1. Si3CSn2 in Cm, neutral V_Si defect (site 3 of 3), 36-atom cell, from the pure elements: MS-B86bl (remark: doubtful: it includes the strain energy of another functional's geometry) formation energy E_f 2.9 eV
2. Ga4Al2AsSb5 in P1, neutral Sb-on-Al antisite (site 2 of 2), 36-atom cell, from the pure elements: PET-OMat-S (machine-learned potential) formation energy E_f 1.6 eV
3. PdPtLa2P2 in P-6m2, neutral Ar_i defect, 24-atom cell, from the pure elements: SOGGA (remark: doubtful: it includes the strain energy of another functional's geometry) formation energy E_f 4.6 eV
4. potassium tetraiodoaurate(III) (KAuI4) in P21/c, neutral H_i defect, 24-atom cell, from the pure elements: r2SCAN-L (remark: doubtful: it includes the strain energy of another functional's geometry) formation energy E_f 0.7 eV
5. NiPdScMg in F-43m, neutral V_Ni defect, 32-atom cell, from the pure elements: LDA (remark: doubtful: it includes the strain energy of another functional's geometry) formation energy E_f 0.8 eV
6. Pd3La2Ge5 in C2/c, neutral Ge_i defect, 40-atom cell, from the pure elements: HSE06 (remark: doubtful: it includes the strain energy of another functional's geometry) formation energy E_f 3.2 eV
7. Nb4TaCN4 in I4mm, neutral V_N defect (site 4 of 4), 50-atom cell, from the pure elements: PET-MAD-S 1.6 (machine-learned potential) formation energy E_f 1.0 eV
8. Al3GaLa in I4mm, neutral La_Al defect (4-fold site), 45-atom cell, from the pure elements: PBEsol formation energy E_f 1.7 eV
9. ordered GaTe0.5S0.5, neutral V_Ga defect (next to 1 Ga, 2 S and 1 Te) in a sheet, 32-atom cell, from the pure elements: PBEsol (remark: doubtful) formation energy E_f 1.9 eV
10. ordered In0.25Ga0.75N in P-4m2, neutral Ga_In defect, 32-atom cell, from the pure elements: MACE-MPA-0 (machine-learned potential) formation energy E_f -1.2 eV
11. ZnCdMg2Se4 in P3m1, neutral O_i defect, 32-atom cell, from the pure elements: PBEsol formation energy E_f -0.8 eV
12. Zr5Sb3Se in P63/mcm, neutral Se interstitial, 36-atom cell, from the pure elements: OFR2 (remark: doubtful: it includes the strain energy of another functional's geometry) formation energy E_f 2.4 eV